Al2Se2S (C2/m) by r2SCAN+rVV10 -> mean onsite force constant of the aluminum atoms 155 N/m, mean onsite force constant of the selenium atoms 146 N/m, mean onsite force constant of the sulfur atoms 124 N/m
tetragonal ZnGaAlSe₄ (#82) by DFT-r2SCAN -> mean onsite force constant of the zinc atoms 94 N/m, mean onsite force constant of the gallium atoms 157 N/m, mean onsite force constant of the aluminum atoms 174 N/m, mean onsite force constant of the selenium atoms 136 N/m
tetragonal CdSb₂ (#98) by r2SCAN+rVV10 -> mean onsite force constant of the cadmium atoms 57 N/m, mean onsite force constant of the antimony atoms 112 N/m
monoclinic EuAl₂Cl₈ (#13) by r2SCAN+rVV10 -> mean onsite force constant of the europium atoms 73 N/m, mean onsite force constant of the aluminum atoms 264 N/m, mean onsite force constant of the chlorine atoms 95 N/m
triclinic La₄Zr₃O₁₂ (#2) by DFT-r2SCAN -> mean onsite force constant of the lanthanum atoms 212 N/m, mean onsite force constant of the zirconium atoms 325 N/m, mean onsite force constant of the oxygen atoms 158 N/m
tetragonal Mg₂NiF₆ (#136) by r2SCAN+U -> mean onsite force constant of the magnesium atoms 197 N/m, mean onsite force constant of the nickel atoms 241 N/m, mean onsite force constant of the fluorine atoms 130 N/m
monoclinic Tl₂PaI₂Cl₄ (#12) by r2SCAN+rVV10 -> mean onsite force constant of the thallium atoms 17 N/m, mean onsite force constant of the protactinium atoms 224 N/m, mean onsite force constant of the iodine atoms 44 N/m, mean onsite force constant of the chlorine atoms 60 N/m
monoclinic TeSe₂ (#5) by r2SCAN+rVV10 -> mean onsite force constant of the tellurium atoms 91 N/m, mean onsite force constant of the selenium atoms 88 N/m
Ir2O2F3 (C2/c) by DFT-r2SCAN -> mean onsite force constant of the iridium atoms 614 N/m, mean onsite force constant of the oxygen atoms 321 N/m, mean onsite force constant of the fluorine atoms 161 N/m
monoclinic YVOSe₂ (#12) by DFT-r2SCAN -> mean onsite force constant of the yttrium atoms 138 N/m, mean onsite force constant of the vanadium atoms 156 N/m, mean onsite force constant of the oxygen atoms 156 N/m, mean onsite force constant of the selenium atoms 116 N/m
orthorhombic La₂OS₂ (#36) by DFT-r2SCAN -> mean onsite force constant of the lanthanum atoms 146 N/m, mean onsite force constant of the oxygen atoms 103 N/m, mean onsite force constant of the sulfur atoms 94 N/m
triclinic SrBiO(AsO₄) (#2) by DFT-r2SCAN -> mean onsite force constant of the strontium atoms 110 N/m, mean onsite force constant of the bismuth atoms 232 N/m, mean onsite force constant of the arsenic atoms 781 N/m, mean onsite force constant of the oxygen atoms 222 N/m
orthorhombic HfZrGa (#69) by DFT-r2SCAN -> mean onsite force constant of the hafnium atoms 128 N/m, mean onsite force constant of the zirconium atoms 121 N/m, mean onsite force constant of the gallium atoms 133 N/m
monoclinic CrSnO₄ (#12) by r2SCAN+U -> mean onsite force constant of the chromium atoms 353 N/m, mean onsite force constant of the tin atoms 414 N/m, mean onsite force constant of the oxygen atoms 234 N/m
monoclinic Ba₂Cu₃VS₆ (#15) by DFT-r2SCAN -> mean onsite force constant of the barium atoms 38 N/m, mean onsite force constant of the copper atoms 79 N/m, mean onsite force constant of the vanadium atoms 376 N/m, mean onsite force constant of the sulfur atoms 127 N/m
trigonal Ba₃Bi₂ (#164) by r2SCAN+rVV10 -> mean onsite force constant of the barium atoms 44 N/m, mean onsite force constant of the bismuth atoms 55 N/m